First-principles data

formula & space group & case & functional & remark & direction-averaged hole mass m$_h$ (harmonic mean) [m0] \\
\hline
BaPbZr2O6 & P4/mmm & +1.6% uniaxial strain along [001], other dimensions held & GGA-PBEsol & doubtful & 1.535 \\
NaLiS2 & P3m1 & +1.5% biaxial strain in the (0001) plane & WC & - & 1.246 \\
Hf$_3$S$_5$Se$_3$Zr & Pm & - & PBE+D3(BJ) & - & 0.292 \\
PbCaHf2O6 & P4/mmm & - & WC & - & 0.514 \\